Computed values

We ran optB88-vdW on CoScC2 in P4/nmm, No. 129 and found that its computed bandgap energy is 0.00 eV. When MgScCuAg3 in R3m is calculated with r²SCAN, the N(E) within ~0.4 eV of EF is 0.495 states/eV per atom, the maximum phonon frequency at Γ (simulation cell) is 266.2 cm-1 and the ΔH_mix relative to MgScCu4 (F-43m) and MgScAg4 (F-43m) is 28.75 meV/atom. When IrPt3Si2 in P-4m2, No. 115 is calculated with HSE12s, the computed bandgap energy is 0.00 eV. We ran PBEsol on KB2SbO6 in R-3 and found that its modulus of rigidity (Hill average) is 36.08 GPa, its E_Hill is 90.32 GPa, its c11 is 184.5 GPa, its c12 is 34.39 GPa and its c13 is 33.98 GPa. When FeTiB2 in Amm2, No. 38 is calculated with optB88-vdW, the net spin moment is 0.42 μ_B/atom. When Re2Fe2TiSc in Imm2, No. 44 is calculated with LDA (VWN), the N(E) within ~0.4 eV of EF is 1.095 states/eV per atom, the spin polarisation of the electronic states near the Fermi level is -1.54 % and the largest single-site spin moment (m_max) is 1.505 μ_B. We ran PET-OMat-S (machine-learned potential) on Zn2LiNaRb2Se4 in C222, No. 21 and found that its lowest ω_opt(Γ) (< 0 if imaginary) is 45.19 cm-1. We ran r²SCAN on ZnPt4La in Cmmm, No. 65 (remark: without LO-TO splitting) and found that its ω_max(Γ) is 236 cm-1. We ran mBJ on BiAgRb2Cl6 in Fm-3m, No. 225 and found that its conduction-band effective mass is 0.50 mₑ. When ZnTe in P-3m1, No. 164 is calculated with DD-RSH-CAM, the computed bandgap energy is 2.00 eV. Experimentally, ZnTe (cubic, F-43m) has a band gap of 2.25 eV (300 K). When ordered Ge0.6Si0.4 in R-3m, No. 166 is calculated with HSE06, the cell volume per atom is 21.7 Å³/atom. We ran v2-sregTM on CaRb2Cl4 in I4/mmm, No. 139 and found that its conduction-band effective mass is 0.47 mₑ. When Ga5CuZr3 in P-62m, No. 189 is calculated with PET-OMat-S (machine-learned potential), the c44 is 73.57 GPa, the νH is 0.281, the longitudinal acoustic velocity (polycrystalline average) is 4.920 km s⁻¹, the vt (polycrystal) is 2.716 km s⁻¹ and the θD from elastic constants is 347.8 K. We ran LDA on ordered Hf0.5Ti0.5Se2 in P2/m, No. 10 and found that its cell volume per atom is 21.5 Å³/atom. We ran G0W0+BSE on Rb2SeSO5 in P1, No. 1 and found that its ground-state direct-exciton binding energy is 2.503 eV, its optical gap (lowest bright exciton) is 4.923 eV and its BSE refractive index at 589 nm is 1.576. We ran HSE06 on PdFe4Cr in F-43m, No. 216 and found that its lowest ω_opt(Γ) (< 0 if imaginary) is -253.9 cm-1. When W4Ta in I4/mmm, No. 139 is calculated with PET-OMAD-S (machine-learned potential), the compression modulus is 267 GPa. When PbGe5 in P3m1 is calculated with PBEsol, the compression modulus is 55 GPa. We ran HSE06+BSE on BN in F-43m, No. 216 (+1% biaxial (111) strain at constant perpendicular cell length) and found that its BSE refractive index at 589 nm is 2.258. When unstrained BN (cubic, F-43m) is measured, the refractive index is 2.11 (at 500 nm, 298 K). We ran TPSS on W3Nb2V in P4/mmm, No. 123 and found that its N(E) within ~0.2 eV of EF is 0.726 states/eV per atom. We ran HSE06 on Na2PH in I4mm, No. 107 (with the lattice vectors of Na2AsH) and found that its computed bandgap energy is 2.02 eV. When LaPdIn2Si in Imm2 is calculated with HSE06 (remark: without LO-TO splitting), the ω_max(Γ) is 324 cm-1. When SrCa2LaNi in P4/mmm (-2.25% biaxial strain in the (100) plane) is calculated with PBEsol+DMFT, the largest lasting magnetic moment of any d shell in the paramagnetic regime is 0.009 μ_B, the largest instantaneous d-electron local moment is 0.924 μ_B and the quasiparticle mass renormalisation is 1.022. When NiRhF6 in R-3 (+2.4% biaxial strain in the (0001) plane, other dimensions held) is calculated with r²SCAN, the net spin moment is 0.38 μ_B/atom.